DFT results

Calculations on cleavage through a sheet of interstitial H in the (110) plane of GaAs (F-43m) (4.4 H per nm² or 1 per primitive cell of the plane, neutral cell, cut between atomic planes 2.00 Å apart, with Ga and As outermost on both sides, with H on the relaxed surface after cleaving) with r²SCAN (remark: may be a surface state) yield an ionisation potential of the surface with H (vacuum level minus highest occupied level) of 5.36 eV.